Calculated properties

## CH3Br adsorbed on Si-terminated ZrSi2(021) (axes c < a < b)
detailed balance with unit sticking on rev-vdW-DF2 results
remark: this method missed its lab check on binding energies
log10 of the desorption rate constant in s⁻¹ at 200 °C: 9.6
log10 of the desorption rate constant in s⁻¹ at 300 °C: 10.5
log10 of the desorption rate constant in s⁻¹ at 400 °C: 11.1

## homogeneous gas reaction in which NbH3F2 and SiH4 swap ligands to yield NbH4F and SiH3F
transition-state theory with Eckart tunneling on ωB97M-V//ωB97X-D3(BJ) results
remark: not checked against measurements
log10 of the bimolecular rate constant in cm³/(molecule·s) at 100 °C (high-pressure limit): -26.4
log10 of the bimolecular rate constant in cm³/(molecule·s) at 200 °C (high-pressure limit): -23.7
log10 of the bimolecular rate constant in cm³/(molecule·s) at 300 °C (high-pressure limit): -21.9
log10 of the bimolecular rate constant in cm³/(molecule·s) at 400 °C (high-pressure limit): -20.6

## cubic cadmium(II) telluride, Re atom occupying a Cd lattice site, net spin 1 μB at charge +2 and 0 μB at charge +1
HSE06 + one-dimensional multiphonon theory results
remark: other routes probably dominate; such values missed their lab check badly, and real capture can be far faster
hole capture cross section by direct multiphonon emission at room temperature for the defect in charge state +1: 8.6e-22 cm²
hole capture cross section by direct multiphonon emission at 150 K for the defect in charge state +1: 2.3e-22 cm²
hole capture cross section by direct multiphonon emission at 450 K for the defect in charge state +1: 1.4e-21 cm²
direct multiphonon rate coefficient for hole capture at room temperature into the defect with initial charge q = +1: 1.1e-14 cm³/s
thermal activation energy of σp near 300 K, hole capture by the defect in charge state +1: 0.04 eV

## chlorine-terminated silicon (100) in the 2×1 reconstruction (one Cl at each end of every dimer), one impact of a neutral 25 eV Cl atom, incident along the normal, on a line that passes 1.91 Å from Si 1.2 Å below the top and 0.14 Å from Si 2.5 Å below the top, slab at 0 K, at the moment of the greatest force on the projectile
r²SCAN+rVV10 on r²SCAN geometries results
remark: not checked against measurements; one trajectory, not a mean
potential energy relative to the slab at rest and the projectile at infinity: 10.91 eV

## cubic RuTi (Pm-3m), one F atom captured by the Ti monovacancy, F next to 1 Ru and 4 Ti, one Ru atom moved from its own site to a site of Ti
PBEsol on rescaled r²SCAN geometries results
remark: not checked against measurements
interstitial F–vacancy binding energy without zero-point correction (positive = attractive): 2.38 eV
vacancy trap binding energy for the fluorine interstitial (attraction positive, r2SCAN ZPVE included): 2.38 eV

## Er:Hf0.5Zr0.5O2 in the antipolar Pbca phase, 6.25 cation% Er, with compensating V_O on 1.56% of O sites, clamped to the polar phase's (111) plane at +2% biaxial strain, in its own lowest orientation, one quasi-random Hf15Zr15Er2O63 cell
r²SCAN+rVV10 results
remark: not checked against measurements
energy referenced to the polar Pca21 film: -9.1 meV per formula unit

## Si–N bond-breaking reaction between HF and Si(OH)3-NHSiH3 (silicon nitride in the cluster approximation) under aqueous conditions, 6 further explicit waters, etchant at 1 mol/L, associative path
PBE0-D3(BJ)/SMD//B3LYP-D4 results
remark: this method missed its lab check; ωB97M-V's Si-N barriers are far below those from measured etch rates
Gibbs free energy of activation ΔG‡ at 25 °C for the greatest climb from the reactants or any previously reached minimum: 52.8 kJ/mol
base-10 logarithm of the per-bond Eyring rate in s⁻¹ at 25 °C and an etchant concentration of 1 mol L⁻¹: 3.5

## MoCl4/Si3H8 thermal ALD of MoSi2 on Mo/Si-terminated tetragonal MoSi2(110), doses: 10 Pa for 2 s then 100 Pa for 10 s, with 5 s purges
a mean-field microkinetic model on optB88-vdW//rev-vdW-DF2 (worse than guessing on published processes) results
remark: this model missed its lab check; no growth of MoSi2; that may be false, as this functional puts deposition too far uphill
net number of Mo atoms deposited per unit area per cycle at 100 °C: 0.00 atoms/nm²
net number of Si atoms deposited per unit area per cycle at 100 °C: 0.00 atoms/nm²

## CHCCHCHCC* → CCHCHCC* + CH* step on Al-terminated D0₂₃ ZrAl3(110)
r²SCAN+rVV10//rev-vdW-DF2 results
remark: the same calculation in rev-vdW-DF2 missed its lab check
barrier height from the adsorbed reactant to the transition state: 1.13 eV

## elementary step HCHO* → HCO* + H* on PF3-covered Ir(111) with 2.9 preadsorbed PF3 per nm², 1.03 nm² cell
optB88-vdW//rev-vdW-DF2 results
remark: the same calculation in rev-vdW-DF2 missed its lab check on clean surfaces' barriers; the saddle is mainly another motion than the bond's breaking; the clean surface's value is doubtful
ΔΔE_TS (covered − clean, each vs. gas phase): -0.09 eV

## clean Au(111), reaction NH3 → NH2* + H* (dissociative adsorption), 1.16 nm² cell
transition-state theory on rev-vdW-DF2//r²SCAN+rVV10 results
remark: r2SCAN+rVV10 missed its lab check on barriers
log10 of the surface reaction rate constant in s⁻¹, starting from the adsorbed state, at 300 °C: -4.7
log10 of the surface reaction rate constant in s⁻¹, starting from the adsorbed state, at 400 °C: -2.2

## low-cristobalite SiO2 (101) facet terminated by single silanols at 4.9/nm², N atom (in C6H17N3Zr; bonded to 2 C and Zr; one of 2 alike) of the adsorbed product of the step O-Zr(NMe2)3* + O → O-Zr(NMe2)2(NMeCH2)* + OH (earlier: Zr(NMe2)4 binds at O-H and loses NMe2 as HNMe2), coverage 0.61 per nm²
PBEsol ΔSCF on r²SCAN+rVV10 geometries results
remark: not checked against measurements; the product may have lower forms
N 1s BE shift vs. N bonded to 2 C and Zr in TDMAZ vapor: -0.14 eV

## V_O with added F near the a-Al2O3/a-SiO2 interface, 5.2 Å into the amorphous Al2O3 from interface 1
HSE results
remark: one site in one model; a metastable level; the glass itself may hold the carrier; this method missed its lab check
thermodynamic transition level ε(0/-1) relative to the valence band maximum of amorphous Al2O3: 4.50 eV

## Ru(CH3CH(CH2)CH3)Cl(CO)3(ad) + H(ad) → RuCl(CO)3(ad) + CH3CH(CH3)CH3(ad) (RuAl(110) slab, Al/Ru termination)
rev-vdW-DF2 results
remark: this method puts whole depositions too far uphill; a ligand is bound by another atom than usual
reaction energy with each species adsorbed separately: -0.18 eV

## clean Rh(111), Cl atom (bonded to 3 Rh of the surface) of the adsorbed product of the step SiCl4 → SiCl3* + Cl*, coverage 1.01 per nm²
r²SCAN on r²SCAN+rVV10 geometries results
remark: the product may have lower forms
ground-state partial charge on Cl from Bader analysis: -0.40 e
Bader atomic charge q(Cl) in the core-hole final state, hole charge counted: -0.01 e
increase in the adsorbate's Bader electron population with the core hole (an overestimate of the charge transfer): 0.65

## third intermediate in the aqueous cleavage of the Si-Si bond of SiF3-SiF3 (a cluster model of silicon) by water, 3 further explicit waters, in pure water, associative path; at this point: with the bond broken and a new group on the center
ωB97M-V/SMD//B3LYP-D4 results
IAO charge on the central Si atom: 2.12 e
intrinsic atomic orbital (IAO) charge of the departing silicon: 0.97 e
Si-O Wiberg bond order (new bond): 0.86